First-principles data

PBEsol on HSE06 geometries run on monoclinic HfZrO4 (Pc, No. 7), H-O pair (H(i)–O(i)), polar orthorhombic phase, Hf and Zr in alternate (001) planes, charge 0, spin 1/2, about C1 symmetry, nucleus: Hf with 7 O at 2.02 to 2.25 Å, 2.08 Å from the atom with the most spin (remark: this charge is never the stable one) finished: net spin on the atom (in its Voronoi cell) = -0.010 electrons
CCSD(T)//PBE0-D3(BJ) run on the gas-phase reaction AsH2(NHMe) → AsH + MeNH2 (remark: not checked against measurements) finished: reaction enthalpy at 298 K = 120.7 kJ/mol
HSE06-D3//r2SCAN+rVV10 run on AlMe3 adsorbed on bare Si(111), with adatoms and rest atoms (2×2), coverage 0.65 × 10¹⁴ cm⁻², molecular state (remark: the same calculation in r2SCAN+rVV10 missed its lab check; at best metastable, as a reacted form is lower in r2SCAN+rVV10) finished: adsorption energy (against half a free Al2Me6 molecule) = -0.74 eV
r2SCAN + Boltzmann transport with a constant mean free path run on orthorhombic Sr3Rh8B6 (Fmmm, No. 69), r2SCAN-relaxed structure, a < b < c (remark: this method missed its lab check) finished: apparent carrier density from the size of the mean Hall coefficient at 295 K = 1.56 ×10²² cm⁻³, Hall mobility at 295 K per nm of mean free path = 1.82 cm²/(V s)